First-principles data

With revPBE, we obtain for Pb2ZrNbO6 in P4mm, tetragonal (remark: doubtful: it includes the strain energy of another functional's geometry) an energy relative to the Fm-3m phase of -3.75 meV per atom.

Calculations on zirconium disulfide in I4_1/amd, tetragonal with PBE+D2 (remark: doubtful: it includes the strain energy of another functional's geometry) yield an energy relative to the Fm-3m phase of -188.3 meV per atom.

With PET-OMat-S (machine-learned potential), we obtain for potassium hexachlorostannate in P2_1/c, monoclinic an energy relative to the Fm-3m phase of -13.94 meV per atom.

With SevenNet-0+D3(BJ) (machine-learned potential), we obtain for BaSrZr2O6 in Cmmm, orthorhombic an energy relative to the Fm-3m phase of -11.35 meV per atom.